the gas-phase dissociative electron attachment e⁻ + CoCl2(SMe2) → CoCl2⁻ + Me2S was studied in B2GP-PLYP-D3(BJ)//ωB97X-D3(BJ) (remark: not checked against measurements; spin-contaminated), where its thermochemical onset at 0 K equals -1.68 eV.